Computed values

## ordered CdS0.4Se0.6 (I4/mmm), under uniaxial strain of -1.2% in the [001] direction
r2SCAN results
lattice constant a: 3.980 Å
lattice constant c: 27.62 Å
density: 6.551 g/cm³
mean distance to the nearest neighbour: 2.714 Å
shortest distance from Cd to its first shell of neighbours: 2.636 Å
longest distance from Cd to its first shell of neighbours: 2.860 Å

## ordered AlP0.2Sb0.8 (I-4), pressure: 1.5 GPa
HSE06 results
lattice constant a: 9.443 Å
lattice constant c: 5.978 Å
density: 4.068 g/cm³
mean distance to the nearest neighbour: 2.508 Å
shortest distance from P to its first shell of neighbours: 2.383 Å
longest distance from P to its first shell of neighbours: 2.383 Å

## Fe2PdMn6 (C2/m), (001) biaxial strain, ε = -0.8%
MACE-MPA-0 (machine-learned potential) results
remark: not the ground state
energy relative to the unstrained cell: 1.064 meV/atom
mean in-plane stress, positive in tension: -1.766 GPa

## W3VCrN5 (R3m)
PET-OMat-S (machine-learned potential) results
remark: not the ground state
volume: 10 Å³/atom